We ran r²SCAN+rVV10 on ordered Mg0.2Cd0.8Te (I-4m2, No. 119) and found that its cell volume per atom is 34.4 Å³ per atom.